DFT results

Task: estimate the r²SCAN result for Ba2LaSbO6 in #12 (remark: doubtful: it includes the strain energy of another functional's geometry).
Answer: formation energy -2.91 eV per atom

Q: What does MACE-MPA-0 (machine-learned potential) give for CoNiCu in #156?
A: The volume is 11.3 Å³ per atom.

Task: estimate the r2SCAN+rVV10 result for HfTe2 (hafnium ditelluride) in #164 (-4.5% axial strain in the [1-100] direction).
Answer: lowest optical phonon at the zone centre (negative if imaginary) 94.43 cm⁻¹

Q: What does PET-MAD-S 1.6+D3(BJ) (machine-learned potential) give for MgCdZn2Se4 in Pm?
A: The shear modulus (Hill average) is 20.71 GPa and the Young's modulus (Hill average) is 55.21 GPa.

Task: estimate the SevenNet-0 (machine-learned potential) result for Sc2V in #187.
Answer: volume 20.3 Å³ per atom

Q: What does PBEsol give for Ti2BSn in #194?
A: The density of states within about 0.2 eV of the Fermi level is 0.353 states/eV per atom.

Task: estimate the optB88-vdW result for WS3 (tungsten trisulfide) in #191 (remark: doubtful: it includes the strain energy of another functional's geometry).
Answer: formation energy -0.19 eV per atom

Q: What does PBE give for ordered Ga0.8Al0.2N in #160?
A: The density is 5.409 g/cm³, the mean distance to the nearest neighbour is 1.947 Å, the lattice constant a is 3.196 Å, the lattice constant c is 39.15 Å and the mean distance from the N site to its 4 nearest neighbours is 1.957 Å.